Computed values

## splitting of adsorbed SiH2Br into adsorbed SiH2 and one bromine adatom on the silicon-terminated (210) face of HfSi (axis lengths b < c < a)
harmonic transition-state theory on rev-vdW-DF2 results
remark: this method missed its lab check on barriers
log10 of the rate constant of the forward reaction in s⁻¹ at 200 °C: 8.7
log10 of the rate constant of the forward reaction in s⁻¹ at 300 °C: 9.4
log10 of the rate constant of the forward reaction in s⁻¹ at 400 °C: 9.9
log10 kb (s⁻¹ per site, unit coverages) at 300 °C: 6.5

## monolayer PtS2 supported by a polar CuBiP2S6 monolayer, √3×√3 on 1×1 cells, rotated by 30°, the polar layer strained to fit, the polar layer's dipole towards PtS2, which lies on its side with the Cu
HSE06-D3(BJ) on r2SCAN+rVV10 geometries results
remark: not checked against measurements
electrostatic potential step ΔV (upper minus lower vacuum): 0.220 V